crystal  symmetry  case  method  E_form [eV per atom]
W5N6  P63/mcm  -  OFR2  -0.6
Mo15O48TeY16  P-1  -  r2SCAN+U  -2.9
Ta5Co  C2/m  no spin  r²SCAN  0.0
Na2Sn2Se3  P21/c  -  r²SCAN  -0.8
InAlTe2  I4/mcm  -  r2SCAN+rVV10  -0.5
CRh3Th  Pm-3m  -  r2SCAN+rVV10  -0.4
Ca7Pd8GeTe8O48  P3  -  r2SCANh  -1.4
As4BiCd7P12Si8  P1  -  r2SCANh  -0.2
Hf8C4N3  C2/m  -  r²SCAN  -1.4
iron distannide (FeSn2)  Fddd  -  r²SCAN  0.2
In2SnTe  I-42d  -  HSE06+D3  -0.1
AlLaPr  P63/mmc  -  r²SCAN  -0.3
Co5Ga4Mn  R-3m  -  r²SCAN  -0.2
Ho3AlC3  Pmma  -  r2SCAN+rVV10  -0.6
Ba2Pt  R-3m  -  r²SCAN  -0.7
GaO4ScZn  R3m  -  r2SCAN+rVV10  -2.6